Simulation summary

tetragonal ordered Mg0.5Zn0.5O [P-4m2, no. 115], under 15 GPa pressure by r2SCAN+D3(BJ) => V/N 10 A^3/atom